Relaxed structures from a DFT study of NH2 adsorbed on fluorinated monoclinic ZrO2(001), with 7.5 bridging F per nm²

They can include metastable forms and reference structures, such as a clean host or a free molecule. Learned potentials proposed many of the starting structures, and made any amorphous part.

A slab (F16H2NO56Zr32, net moment 1 μB), relaxed in r2SCAN+rVV10 with the first 28 atoms held:
107
Lattice="10.2553 0 0 0 10.4642 0 0 0 27" pbc="T T F"
F 4.083 1.177 5
F 9.21 1.177 5.001
F 4.082 6.41 5.001
F 9.21 6.41 5
O 4.286 3.775 5.25
O 9.414 3.775 5.249
O 4.287 9.007 5.25
O 9.413 9.007 5.25
F 1.43 0.992 5.605
F 6.557 0.99 5.606
F 1.429 6.222 5.605
F 6.558 6.223 5.606
Zr 3.063 4.962 6.159
Zr 8.192 4.962 6.159
Zr 3.063 10.194 6.159
Zr 8.191 10.194 6.16
Zr 0.015 2.413 6.381
Zr 5.142 2.413 6.381
Zr 0.015 7.645 6.381
Zr 5.143 7.645 6.382
O 1.687 3.578 6.772
O 6.816 3.578 6.772
O 1.687 8.81 6.772
O 6.815 8.811 6.773
O 3.662 1.249 7.48
O 8.789 1.249 7.48
O 3.662 6.481 7.479
O 8.79 6.48 7.48
O 4.069 3.919 7.8
O 9.202 3.919 7.797
O 4.07 9.151 7.795
O 9.2 9.151 7.794
O 0.892 1.6 8.276
O 6.021 1.599 8.275
O 0.894 6.83 8.28
O 6.019 6.832 8.278
Zr 2.489 2.804 8.708
Zr 7.621 2.8 8.702
Zr 2.493 8.034 8.704
Zr 7.622 8.031 8.701
Zr 4.764 0.231 9.131
Zr 9.892 0.229 9.131
Zr 4.765 5.462 9.134
Zr 9.902 5.457 9.139
O 1.291 4.242 9.511
O 6.418 4.248 9.489
O 1.284 9.475 9.495
O 6.41 9.472 9.493
O 3.195 1.337 10.088
O 8.326 1.334 10.084
O 3.197 6.566 10.093
O 8.329 6.565 10.088
O 3.657 3.889 10.403
O 8.785 3.883 10.391
O 3.65 9.116 10.387
O 8.776 9.117 10.383
O 0.439 0.979 10.98
O 5.56 0.973 10.976
O 0.436 6.201 10.997
O 5.562 6.201 10.987
Zr 7.213 4.983 11.339
Zr 2.089 10.223 11.341
Zr 7.21 10.223 11.335
Zr 2.105 4.997 11.373
Zr 4.352 2.424 11.778
Zr 9.497 2.426 11.772
Zr 4.344 7.645 11.778
Zr 9.475 7.651 11.766
O 0.856 3.607 12.198
O 5.994 3.574 12.162
O 0.826 8.848 12.179
O 5.961 8.845 12.188
O 2.768 1.306 12.694
O 7.915 1.298 12.684
O 7.88 6.533 12.694
O 2.763 6.55 12.708
O 3.219 3.982 13.026
O 8.337 3.975 12.99
O 3.19 9.21 12.981
O 8.323 9.204 12.979
O 5.166 1.617 13.695
O 0.025 1.666 13.722
O 5.132 6.906 13.705
O 10.227 6.917 13.716
Zr 1.721 2.807 14.095
Zr 6.846 2.768 14.064
Zr 1.683 8.034 14.074
Zr 6.829 8.035 14.063
Zr 3.779 0.258 14.32
Zr 8.917 0.262 14.318
Zr 8.891 5.497 14.325
Zr 3.776 5.53 14.437
F 5.431 4.146 14.775
F 0.297 4.261 14.837
F 0.317 9.498 14.857
F 5.436 9.465 14.86
O 2.565 1.441 15.248
O 7.692 1.429 15.247
O 2.407 6.657 15.249
O 7.629 6.655 15.256
F 2.756 4.023 15.52
F 7.888 4.029 15.476
F 2.802 9.239 15.47
F 7.915 9.245 15.46
N 4.916 6.15 16.401
H 5.925 6.015 16.517
H 4.534 6.705 17.166

A slab (F16H2NO56Zr32, net moment 1 μB), relaxed in r2SCAN+rVV10 with the first 28 atoms held:
107
Lattice="10.2553 0 0 0 10.4642 0 0 0 27" pbc="T T F"
F 4.083 1.177 5
F 9.21 1.177 5.001
F 4.082 6.41 5.001
F 9.21 6.41 5
O 4.286 3.775 5.25
O 9.414 3.775 5.249
O 4.287 9.007 5.25
O 9.413 9.007 5.25
F 1.43 0.992 5.605
F 6.557 0.99 5.606
F 1.429 6.222 5.605
F 6.558 6.223 5.606
Zr 3.063 4.962 6.159
Zr 8.192 4.962 6.159
Zr 3.063 10.194 6.159
Zr 8.191 10.194 6.16
Zr 0.015 2.413 6.381
Zr 5.142 2.413 6.381
Zr 0.015 7.645 6.381
Zr 5.143 7.645 6.382
O 1.687 3.578 6.772
O 6.816 3.578 6.772
O 1.687 8.81 6.772
O 6.815 8.811 6.773
O 3.662 1.249 7.48
O 8.789 1.249 7.48
O 3.662 6.481 7.479
O 8.79 6.48 7.48
O 4.071 3.918 7.795
O 9.2 3.919 7.794
O 4.069 9.152 7.8
O 9.201 9.151 7.797
O 0.894 1.597 8.28
O 6.019 1.6 8.278
O 0.892 6.832 8.276
O 6.021 6.831 8.275
Zr 2.493 2.802 8.704
Zr 7.621 2.799 8.7
Zr 2.488 8.036 8.708
Zr 7.622 8.032 8.703
Zr 4.765 0.229 9.134
Zr 9.902 0.225 9.139
Zr 4.764 5.462 9.131
Zr 9.892 5.461 9.131
O 1.284 4.242 9.495
O 6.41 4.24 9.493
O 1.291 9.474 9.511
O 6.418 9.48 9.489
O 3.197 1.334 10.093
O 8.329 1.333 10.089
O 3.195 6.569 10.088
O 8.326 6.566 10.084
O 3.65 3.883 10.387
O 8.776 3.884 10.383
O 3.657 9.121 10.403
O 8.785 9.114 10.391
O 0.436 0.969 10.997
O 5.562 0.969 10.988
O 0.439 6.211 10.98
O 5.56 6.205 10.976
Zr 2.089 4.99 11.34
Zr 7.21 4.991 11.335
Zr 7.213 10.215 11.339
Zr 2.105 10.229 11.373
Zr 4.343 2.413 11.778
Zr 9.475 2.419 11.766
Zr 4.352 7.656 11.778
Zr 9.497 7.658 11.772
O 0.825 3.615 12.179
O 5.96 3.612 12.188
O 0.856 8.839 12.198
O 5.994 8.805 12.162
O 2.764 1.318 12.708
O 7.88 1.301 12.694
O 2.768 6.538 12.694
O 7.914 6.53 12.684
O 3.19 3.978 12.981
O 8.323 3.972 12.979
O 3.219 9.213 13.026
O 8.337 9.207 12.99
O 5.131 1.673 13.707
O 10.228 1.684 13.715
O 5.166 6.848 13.695
O 0.025 6.898 13.721
Zr 1.683 2.801 14.074
Zr 6.829 2.802 14.064
Zr 1.721 8.039 14.095
Zr 6.846 8.001 14.064
Zr 8.891 0.265 14.326
Zr 3.779 5.49 14.32
Zr 8.917 5.494 14.318
Zr 3.775 0.297 14.437
F 5.43 9.377 14.774
F 0.297 9.492 14.837
F 5.436 4.233 14.86
F 0.317 4.265 14.857
O 2.406 1.423 15.249
O 2.565 6.672 15.248
O 7.693 6.662 15.247
O 7.631 1.424 15.256
F 2.8 4.007 15.47
F 7.915 4.013 15.46
F 2.755 9.254 15.52
F 7.886 9.262 15.476
N 4.912 0.91 16.404
H 5.923 0.788 16.518
H 4.522 1.442 17.182

A slab (F16H2NO56Zr32, net moment 1 μB), relaxed in r2SCAN+rVV10 with the first 28 atoms held:
107
Lattice="10.2553 0 0 0 10.4642 0 0 0 27" pbc="T T F"
F 4.083 1.177 5
F 9.21 1.177 5.001
F 4.082 6.41 5.001
F 9.21 6.41 5
O 4.286 3.775 5.25
O 9.414 3.775 5.249
O 4.287 9.007 5.25
O 9.413 9.007 5.25
F 1.43 0.992 5.605
F 6.557 0.99 5.606
F 1.429 6.222 5.605
F 6.558 6.223 5.606
Zr 3.063 4.962 6.159
Zr 8.192 4.962 6.159
Zr 3.063 10.194 6.159
Zr 8.191 10.194 6.16
Zr 0.015 2.413 6.381
Zr 5.142 2.413 6.381
Zr 0.015 7.645 6.381
Zr 5.143 7.645 6.382
O 1.687 3.578 6.772
O 6.816 3.578 6.772
O 1.687 8.81 6.772
O 6.815 8.811 6.773
O 3.662 1.249 7.48
O 8.789 1.249 7.48
O 3.662 6.481 7.479
O 8.79 6.48 7.48
O 4.071 3.918 7.795
O 9.2 3.919 7.794
O 4.069 9.152 7.8
O 9.201 9.151 7.797
O 0.894 1.597 8.28
O 6.019 1.6 8.278
O 0.892 6.832 8.276
O 6.021 6.831 8.275
Zr 2.493 2.802 8.704
Zr 7.621 2.799 8.7
Zr 2.489 8.036 8.709
Zr 7.621 8.032 8.703
Zr 4.765 0.23 9.134
Zr 9.902 0.225 9.139
Zr 4.764 5.462 9.131
Zr 9.892 5.461 9.131
O 1.284 4.242 9.495
O 6.41 4.24 9.493
O 1.291 9.474 9.511
O 6.418 9.48 9.489
O 3.197 1.334 10.093
O 8.329 1.333 10.089
O 3.196 6.569 10.088
O 8.326 6.566 10.084
O 3.65 3.883 10.387
O 8.776 3.884 10.383
O 3.657 9.121 10.404
O 8.785 9.114 10.391
O 0.436 0.969 10.997
O 5.562 0.969 10.987
O 0.439 6.211 10.98
O 5.56 6.205 10.976
Zr 2.089 4.99 11.34
Zr 7.21 4.991 11.335
Zr 7.213 10.215 11.339
Zr 2.105 10.229 11.373
Zr 4.343 2.413 11.777
Zr 9.475 2.419 11.766
Zr 4.352 7.656 11.778
Zr 9.498 7.658 11.772
O 0.825 3.615 12.179
O 5.96 3.612 12.188
O 0.856 8.839 12.198
O 5.994 8.806 12.162
O 2.764 1.318 12.708
O 7.88 1.3 12.694
O 2.768 6.538 12.694
O 7.915 6.53 12.684
O 3.19 3.978 12.981
O 8.323 3.972 12.979
O 3.219 9.213 13.026
O 8.338 9.207 12.99
O 5.132 1.673 13.706
O 10.228 1.684 13.715
O 5.167 6.848 13.695
O 0.025 6.898 13.721
Zr 1.684 2.801 14.074
Zr 6.829 2.803 14.063
Zr 1.721 8.039 14.095
Zr 6.847 8 14.064
Zr 8.89 0.265 14.326
Zr 3.779 5.49 14.32
Zr 8.918 5.494 14.318
Zr 3.776 0.297 14.438
F 5.43 9.377 14.774
F 0.296 9.492 14.837
F 5.436 4.232 14.859
F 0.317 4.265 14.857
O 2.408 1.425 15.25
O 2.565 6.673 15.248
O 7.694 6.662 15.247
O 7.629 1.423 15.256
F 2.801 4.008 15.47
F 7.914 4.013 15.46
F 2.754 9.255 15.52
F 7.886 9.262 15.476
N 4.918 0.909 16.403
H 5.93 0.783 16.509
H 4.538 1.447 17.181
